Simulation summary

According to r²SCAN shifted to the HSE06 gap, monoclinic Ba$_2$Si$_3$O$_8$ [P2$_1$] has an onset of direct absorption at 1 per μm of 6.94 eV, a theoretical onset above band gap of 0.66 eV, an onset of direct absorption at 10 per μm of 7.80 eV, a direct absorption at 589 nm of 0.00 per μm and an efficiency of an ideal solar cell 0.5 μm thick by direct absorption of 0.0 %.
According to r²SCAN shifted to the HSE06 gap, monoclinic KH$_2$PO$_4$ [Cc] has an onset of direct absorption at 1 per μm of 8.06 eV, a theoretical onset above band gap of 0.86 eV, an onset of direct absorption at 10 per μm of 9.07 eV, a direct absorption at 589 nm of 0.00 per μm and an efficiency of an ideal solar cell 0.5 μm thick by direct absorption of 0.0 %.
According to r²SCAN+rVV10 shifted to the HSE06 gap, triclinic AuGaI$_2$Br$_2$ [P1] has an onset of direct absorption at 1 per μm of 3.64 eV, a theoretical onset above band gap of 0.33 eV, an onset of direct absorption at 10 per μm of 3.92 eV, a direct absorption at 589 nm of 0.00 per μm and an efficiency of an ideal solar cell 0.5 μm thick by direct absorption of 0.8 %.
At the r²SCAN+rVV10 shifted to the HSE06 gap level, orthorhombic C$_8$H$_6$CdCl$_2$N$_4$ [Cmcm] shows an onset of direct absorption at 1 per μm of 3.57 eV, a theoretical onset above band gap of 0.36 eV, an onset of direct absorption at 10 per μm of 4.79 eV, a direct absorption at 589 nm of 0.00 per μm and an efficiency of an ideal solar cell 0.5 μm thick by direct absorption of 1.1 %.
At the r²SCAN shifted to the HSE06 gap level, monoclinic La$_2$TeO$_6$ [P2$_1$/c] shows an onset of direct absorption at 1 per μm of 5.76 eV, a theoretical onset above band gap of 0.38 eV, an onset of direct absorption at 10 per μm of 6.23 eV, a direct absorption at 589 nm of 0.00 per μm and an efficiency of an ideal solar cell 0.5 μm thick by direct absorption of 0.0 %.
According to r²SCAN shifted to the HSE06 gap, tavorite LiMg(SO$_4$)F has an onset of direct absorption at 1 per μm of 9.37 eV, a theoretical onset above band gap of 1.12 eV, an onset of direct absorption at 10 per μm of 10.10 eV, a direct absorption at 589 nm of 0.00 per μm and an efficiency of an ideal solar cell 0.5 μm thick by direct absorption of 0.0 %.
At the r²SCAN shifted to the HSE06 gap level, orthorhombic GaAm$_3$O$_6$ [Cmc2$_1$] shows an onset of direct absorption at 1 per μm of 2.78 eV, a theoretical onset above band gap of 0.11 eV, an onset of direct absorption at 10 per μm of 2.86 eV, a direct absorption at 589 nm of 0.00 per μm and an efficiency of an ideal solar cell 0.5 μm thick by direct absorption of 7.0 %.
At the r²SCAN+U+rVV10 shifted to the HSE06 gap level, trigonal Pb$_2$MnI$_6$ [P$\bar{3}$1m] shows an onset of direct absorption at 1 per μm of 3.56 eV, a theoretical onset above band gap of 0.32 eV, an onset of direct absorption at 10 per μm of 3.76 eV, a direct absorption at 589 nm of 0.00 per μm and an efficiency of an ideal solar cell 0.5 μm thick by direct absorption of 1.1 %.